Simulation summary

F substituting for one Mo atom at a depth of 4.4 Å in Mo(110), F relaxes off the site by BEEF-vdW on rescaled rev-vdW-DF2 geometries (remark: the same calculation in rev-vdW-DF2 missed its lab check on pure metals) -> substitution energy (F taken from gaseous HF minus ½ H2, Mo returned to solid Mo) 3.83 eV
gas-phase reaction Hf(NMe2)3(OMe) → Hf(NMe2)2(OMe) + NMe2 by PBE0-D3(BJ) (remark: not checked against measurements) -> bond dissociation enthalpy at 298 K 369.7 kJ/mol, reaction entropy at 298 K and 1 bar 198 J/(mol K)
amorphous SiO2 with 4.1 OH per nm², reaction MoF6 → MoF5* + F* at a full inhibitor layer of ethanol (bound by EtOH + OH* → C2H5O* + H2O; 3.4 per nm²), 1.45 nm² cell, gas at 10 Pa by transition-state theory on optB88-vdW//r²SCAN+rVV10 (remark: not checked against measurements; one patch of a glass that a learned potential made; the product can fall back, so it assumes a further step that takes 1 s; the slab has a lower form; with estimated vibrations) -> log10 of the net rate per site in s⁻¹, ignoring competing reactions (250 °C) -12.6, log10 of the net rate per site in s⁻¹, ignoring competing reactions (400 °C) -12.8, log10 of the net rate per site in s⁻¹, ignoring competing reactions (550 °C) -12.9
low-density amorphous InGaZnO4 (4.75 g/cm³), Zn atom (bonded to 4 O and 1 H; to 5 O without the defect; 1.92 Å from the defect) at an O vacancy holding two H (charge +2; as one H on metal and a hydroxyl; the missing O was bonded to 2 In, 1 Ga and 1 Zn; nearest metals Zn at 2.0 Å, Ga at 2.1 Å, In at 2.6 Å, In at 2.7 Å and Ga at 3.3 Å) by HSE06 on r²SCAN geometries (remark: such values missed their lab check; a learned potential made the glass) -> quadrupole coupling C_Q of ⁶⁷Zn -11.5 MHz
gaseous carbonyl sulfide (COS), C atom (bonded to O and S), isolated molecule by RPBE ΔSCF on r²SCAN+rVV10 geometries -> core-level C 1s binding energy (from the vacuum level, calibrated to one measured line) 295.03 eV, core-level C 1s binding-energy shift (relative to C bonded to 4 H in gaseous CH4) 4.19 eV
amorphous 1:3:6 indium-gallium-zinc oxide, Ga atom (neighbours O at 1.85, 1.87, 1.99 and 2.30 Å; nearest metal Ga at 2.61 Å; 4.3 Å from the defect) at an O vacancy holding one H (charge 0; as H on metal; the missing O was bonded to 1 Ga and 3 Zn; nearest metals Zn at 1.5 Å, Ga at 2.1 Å, Zn at 2.6 Å, Zn at 3.1 Å and Ga at 3.2 Å) by LAK on r²SCAN geometries (remark: a learned potential made the glass; this form is never the stable one in HSE06) -> net s spin on the atom (in its PAW sphere) 0.066 electrons, net p spin on the atom (in its PAW sphere) 0.073 electrons, net d spin on the atom (in its PAW sphere) 0.011 electrons
a free-standing (101) film of 8 cation layers cut from polar orthorhombic (Pca21) Hf0.5Zr0.5O2, polar axis c, Hf and Zr in alternate planes, with 1 × (OH⁻ added on the positive face and H⁺ added on the negative face) per 37 Å² cell by r²SCAN+rVV10 (remark: not checked against measurements) -> surface stress along the cell's 5.04 Å edge (positive if tensile) 0.67 N/m, surface stress perpendicular to the cell's 5.04 Å edge (positive if tensile) 5.55 N/m, magnitude of the shear surface stress along the cell's 5.04 Å edge 1.43 N/m
amorphous oxide of In and Zn in the atomic ratio 1:3, O atom (neighbours Zn at 2.01 Å (which has 4 O), Zn at 2.03 Å (4 O), Zn at 2.06 Å (5 O), In at 2.24 Å (4 O), Zn at 2.29 Å (5 O); 3.38 Å from the defect) at an O vacancy (charge +1; the missing O was bonded to 2 In and 2 Zn; nearest metals In at 1.8 Å, Zn at 2.3 Å, In at 2.6 Å, Zn at 3.2 Å and Zn at 3.3 Å) by LAK on r²SCAN geometries (remark: not checked against measurements; a learned potential made the glass; it may ionize in a larger cell; this form is never the stable one in HSE06) -> isotropic ¹⁷O hyperfine coupling -38.7 MHz, principal ¹⁷O hyperfine value (smallest in size) -31.6 MHz, principal ¹⁷O hyperfine value (middle in size) -31.8 MHz, principal ¹⁷O hyperfine value (largest in size) -52.7 MHz
the aqueous conversion of [Ca(C6H5O7)(H2O)5]⁻ (dodecahedral, singlet, ligand bound by 1 alcohol OH and 2 carboxyl O, protonated at coordinated alcohol O) to [Ca(C6H5O7)(H2O)3]⁻ (octahedral, singlet, ligand bound by 1 alcohol OH and 2 carboxyl O, protonated at coordinated alcohol O), balanced by liquid water; ligand, in any protonation state: citrate by r²SCAN-D4/SMD//B3LYP-D4 with no outer waters (remark: not checked against measurements) -> standard Gibbs energy change at 25 °C 7.9 kJ/mol
amorphous In-Ga-Zn oxide (In:Ga:Zn = 5:1:6), O atom (bonded to 1 In and 3 Zn at 1.98 to 2.21 Å), defect-free, quenched sample 1 by DFT-r2SCAN (remark: such values missed their lab check; a learned potential made the glass) -> quadrupole coupling C_Q of ¹⁷O 3.37 MHz, field-gradient asymmetry η 0.56
SiGe (F-43m) with P on 1.56% of the Si sites (3.7×10²⁰ cm⁻³), ordered alloy, periodic array of neutral dopants, at the undoped r2SCAN lattice, no spin-orbit coupling by DFT-r2SCAN (remark: the same calculation in HSE06 missed its lab check) -> theoretical change in the band gap (undoped host with as many electrons in jellium) -0.004 eV, optical effective mass (undoped host with as many electrons in jellium) 0.333 m_e, unscreened plasma energy (undoped host with as many electrons in jellium) 1.23 eV
monoclinic HfO2 (P21/c), Nb on Hf's site next to a vacancy of O, on the O site with 3 Hf neighbours at a mean 2.08 Å, net spin 0 μB at charge +3 and 1 μB at charge +2 by HISS (remark: the pair isn't bound at some charges; from an extrapolated curve; such barriers missed their lab check, and real ones can be far lower) -> classical capture barrier from the configuration-coordinate curves (electron capture at charge +3) 0.82 eV
bare Cu(111), Cl atom (bonded to 3 Cu of the surface) of reacted Si2Cl6 (split into Cl5Si2 (on Cu) and Cl (on Cu)), coverage 1.14 per nm² by PBEsol ΔSCF on r²SCAN+rVV10 geometries (remark: its lab check passed, but had no case like this; other products may be lower) -> core-level Cl 2p3/2 binding energy (from the Fermi level, calibrated to one measured line) 198.36 eV
initially bare Si0.5Ge0.5(100), with buckled dimers (p(2×2)), after adsorbing 0.8 HF per nm², 1.23 nm² cell by RPBE//r²SCAN+rVV10 (remark: one random arrangement of the alloy; r2SCAN+rVV10 missed its lab check on level shifts) -> shift of the vacuum level from the unmodified surface (against the potential deep in the slab) 0.12 eV
pristine RuAl(110), C atom (bonded to 3 F and C; one of 2 alike) of intact adsorbed hexafluoroacetylacetone (enol), coverage 1.00 per nm² by PBEsol ΔSCF on r²SCAN+rVV10 geometries (remark: not checked against measurements) -> core-level C 1s binding-energy shift (relative to C bonded to 3 F and C in gaseous Hhfac, 1.32, 1.34, 1.35 and 1.54 Å from its heavy neighbours, after adding the adsorbate-free surface's work function) -2.41 eV
the gas-phase dissociative ionization e⁻ + C2F3Cl → CF2CCl + F⁺ + 2 e⁻, parent molecule: chlorotrifluoroethylene by r²SCAN-D4//ωB97X-D3(BJ) -> thermochemical threshold energy at 0 K 22.43 eV
initially bare Ni(111), after adsorbing 6.4 S per nm², 0.62 nm² cell by rev-vdW-DF2//r²SCAN+rVV10 (remark: its electronic state is in doubt; r2SCAN+rVV10 missed its lab check on level shifts) -> work function 5.47 eV, change in work function from the unmodified surface 0.13 eV
interstitial O at the coincidence interface of tetragonal MoSi2(110) with Ru(0001), most stable site, one solute atom per 1.24 nm², matched at 7:19 surface cells, rotated by 4.2°, Ru strained by 1.6% and 1.3% by DFT-r2SCAN (remark: an idealized interface, with no sites tried inside the Ru) -> shortest O-Ru distance from the solute 1.94 Å, shortest O-Mo distance from the solute 2.03 Å, shortest O-Si distance from the solute 2.39 Å, Bader charge of the O solute -1.04 e, Voronoi volume of the O solute 10.0 Å³
Ru(0001) surface with a monolayer of hydrogen adsorbed at fcc hollow sites, C atom (bonded to 3 H and N; one of 8 alike) of intact adsorbed Hf(NMe2)4, coverage 0.99 per nm² by r²SCAN ΔSCF on r²SCAN+rVV10 geometries (remark: its lab check passed, but had no case like this; partly dissociated, with a bond stretched by over 18%; a bond of the surface opens) -> core-level C 1s binding energy (from the Fermi level, calibrated to one measured line) 285.28 eV
amorphous 3:1:1 indium-gallium-zinc oxide, In atom (bonded to 4 O and 1 H; to 5 O without the defect; 2.14 Å from the defect) at interstitial H (charge -1; as H on metal; nearest metals In at 1.7 Å, In at 2.1 Å, In at 3.1 Å, In at 3.5 Å and Ga at 4.0 Å) by DFT-r2SCAN (remark: not checked against measurements; a learned potential made the glass; usually not the lowest form at this charge; includes a lasting rearrangement of the glass; without the cell's charged background, about 0.2 eV higher per unit of positive charge; with the core hole its sign may differ) -> initial-state In 1s binding-energy shift (relative to its element's mean in the defect-free film) 0.39 eV, initial-state In 1s binding-energy shift (relative to the same atom without the defect) 0.33 eV
cubic zinc sulfide (F-43m), 1/2[1-10](111) slip, in the shuffle set, with 2×10²⁰ free electrons per cm³ by PBEsol on r²SCAN geometries (remark: not checked against measurements) -> unstable stacking fault energy (relaxed only along the normal) 917 mJ/m²
one Mo atom on free-standing monolayer h-BN with a Stone-Wales defect, at the transition state for passing through by r²SCAN+rVV10 (remark: the atom heals the defect) -> height above the sheet's mid-plane 0.80 Å, Bader charge of Mo 0.88 e, Hirshfeld moment of Mo 1.01 μB, net spin moment 2 μB, shortest Mo-N distance 1.98 Å, shortest Mo-B distance 2.02 Å
gaseous TaCl(NMe2), name: chloro(dimethylamido)tantalum by ωB97M-V//ωB97X-D3(BJ) (remark: a ground state's spin is unsure; spin-contaminated) -> electronic energy of the quartet relative to the doublet 0.17 eV
Cu native-oxide surrogate, Cu2O(100) with 5.6 bridging OH per square nanometer, reaction BuPO3H2 → O2P(OH)Bu* + H* (by O-H scission; BuPO3H2 = butylphosphonic acid), 1.43 nm² cell by r²SCAN+rVV10 (remark: not checked against measurements) -> reaction energy (from the separated reactants to the adsorbed products) -1.72 eV